crystal & symmetry & system & method & remark & result \\
\hline
tetragonal AuGaSe$_2$ & P4$_2$/m, no. 84 & As substituting for Se, on 1 of 16 sublattice sites & DFT (PBEsol) & doubtful: it relaxed to a cell whose proportions differ from the given one's by over 8% & net spin moment of the cell 1 μB; largest spin moment on one atom 0.269 μB \\
triclinic BaBi$_2$F$_{12}$ & P$\bar{1}$, no. 2 & neutral vacant F site (site 5 of 6), periodic cell with 30 atoms & rVV10 & doubtful: a label or description may not fit the structure that was computed & theoretical widest gap near the Fermi level 3.487 eV; theoretical gap between filled and empty levels 0.312 eV \\